{"compound": "Ag-Zn-In compound AgZnIn4", "space_group": "P4/mmm, #123", "method": "r2SCAN meta-GGA", "volume [Å³ per atom]": 24}
{"compound": "Y-Cu-Sn compound Y2Cu2Sn", "space_group": "Cmmm, #65", "method": "r2SCAN meta-GGA", "volume [Å³ per atom]": 21}
{"compound": "Sc-Pt-Ga compound ScPt2Ga7", "space_group": "I4/mmm, #139", "method": "r2SCAN meta-GGA", "volume [Å³ per atom]": 17}
{"compound": "TmPdZn", "space_group": "P-62m", "method": "r2SCAN meta-GGA", "volume [Å³ per atom]": 19}
{"compound": "Ca2CeThAs4", "space_group": "P2/m", "method": "r2SCAN+rVV10", "volume [Å³ per atom]": 27}
{"compound": "NiPt6Si2", "space_group": "C2/m", "method": "r2SCAN meta-GGA", "volume [Å³ per atom]": 14}
{"compound": "K2NaNpO5 (potassium sodium neptunium oxide)", "space_group": "Immm, #71", "method": "r2SCAN meta-GGA", "volume [Å³ per atom]": 18}
{"compound": "MnPd14Au", "space_group": "P4/mmm", "method": "r2SCAN meta-GGA", "volume [Å³ per atom]": 15}
{"compound": "PtV3O9", "space_group": "C2/c", "method": "r2SCAN meta-GGA", "volume [Å³ per atom]": 15}
{"compound": "Rb5AuCl4 (rubidium gold chloride)", "space_group": "I4/mmm, #139", "method": "r2SCAN+rVV10", "volume [Å³ per atom]": 36}
{"compound": "LaInS3 (lanthanum indium sulfide)", "space_group": "P21/m, #11", "method": "r2SCAN+rVV10", "volume [Å³ per atom]": 26}
{"compound": "La-Pd-Sn compound LaPdSn2", "space_group": "P21/m, #11", "method": "r2SCAN meta-GGA", "volume [Å³ per atom]": 25}
{"compound": "Li3PaZr2S6 (lithium protactinium zirconium sulfide)", "space_group": "C2/m, #12", "method": "r2SCAN meta-GGA", "volume [Å³ per atom]": 19}
{"compound": "ZrTi4Ir", "space_group": "C2/m", "method": "r2SCAN meta-GGA", "volume [Å³ per atom]": 17}
{"compound": "CaIn6Sn5", "space_group": "Immm", "method": "r2SCAN meta-GGA", "volume [Å³ per atom]": 27}
{"compound": "Sc5Ge2Sb", "space_group": "I4/mcm, #140", "method": "r2SCAN meta-GGA", "volume [Å³ per atom]": 21}